Calculated properties

compound, case, functional, effective coordination number of Sc, mean bond length of Sc [Å], effective coordination number of Hf, mean bond length of Hf [Å], effective coordination number of Zr, mean bond length of Zr [Å]
nonpolar orthorhombic Pbcn Hf0.5Zr0.5O2 co-doped with 6.25% Sc on the cation sublattice and 3.12% Cl on the anion sublattice, "stress-free, one quasi-random Hf15Zr15Sc2O62Cl2 cell", r²SCAN+rVV10, 5.1, 2.081, 5.7, 2.080, 5.6, 2.097
polar orthorhombic (Pca21) Hf0.5Zr0.5O2 with Sc on 9.38% of the cation sites and P on 9.38% of the cation sites, "stress-free, one quasi-random Hf13Zr13Sc3P3O64 cell", r²SCAN+rVV10, 6.0, 2.134, 6.1, 2.104, 6.4, 2.131